Computed values

* the aqueous cleavage of the Ga-P bond of Ga(OH)2(H2O)-PH2 (a cluster model of GaP) by HF, no further explicit waters, etchant at 1 mol/L, a path on which the metal first binds the new group: r2SCAN-D4/SMD//B3LYP-D4 (remark: this method missed its lab check; the metal has fewer neighbors than in many solids, so may react far more easily than its film; the metal may hold too few waters; ωB97M-V's barriers on metals are below measured ones) Gibbs energy barrier at 25 °C (largest rise from the reactants or any minimum reached first) 63.0 kJ/mol, log10 of the Eyring rate per bond in s⁻¹ (25 °C, 1 mol/L of etchant) 1.8